First-principles data

When an Al atom occupying a Si lattice site complexed with a C-on-Si antisite defect (Al_Si–C_Si) in 4H-silicon carbide (4H polytype, charge 0, spin 1/2, on the quasi-cubic site of Si and the quasi-cubic site of Si, about C1 symmetry, nucleus: Si with 4 C at 1.86 to 1.94 Å, 1.94 Å from the atom with the most spin) is calculated with PBEsol on HSE06 geometries, the Voronoi spin population of the atom is 0.005 electrons.
When N on O's site next to Y on Hf's site in monoclinic HfO2 (space group P21/c) (charge -1, spin 1/2, on the O site with 4 Hf at a mean 2.20 Å, about C1 symmetry, nucleus: Y with 6 O at 2.14 to 2.32 Å and 1 N at 2.45 Å, part of the defect, 2.45 Å from the atom with the most spin) is calculated with DD-PBE0 on HSE06 geometries (remark: this charge is never the stable one), the Voronoi spin population of the atom is 0.034 electrons.
When a Bi substitutional (Bi_Si) in silicon (charge 0, spin 1/2, about Td symmetry, nucleus: Bi with 4 Si at 2.63 Å, part of the defect, 2.63 Å from the atom with the most spin) is calculated with r²SCAN on HSE06 geometries (remark: the cell is far too small for this state), the Voronoi spin population of the atom is 0.003 electrons.